Computed values

Compound, Case, Theory, Remark, Result
Ta diffusion along the coincidence interface of Rh(111) with Ti-terminated TiN(111), "matched at 16:13 surface cells, rotated by 13.9°, TiN strained by -0.4% and -0.4%", RPBE, "the same calculation in r2SCAN missed its lab check; an idealized interface; metastable, as the host can rebuild around the defect", segregation energy from its most stable site in bulk Rh (negative if bound) 0.15 eV
W at the Σ9 (114)[11̄0] symmetric tilt grain boundary in fcc Rh, solute coverage 0.82 atoms/nm², DFT (PBEsol), the same calculation in r2SCAN missed its lab check, segregation energy from its most stable site in bulk Rh (negative if bound) (most stable site) -0.19 eV
S diffusion along the coincidence interface of Rh(111) with N-terminated WC-type TaN(0001), "16:13 supercell match, relative rotation 13.9°, with the strain (1.5% and 1.5%) applied to TaN", r2SCAN meta-GGA, this method missed its lab check; an idealized interface, segregation energy from its most stable site in bulk Rh (negative if bound) -1.30 eV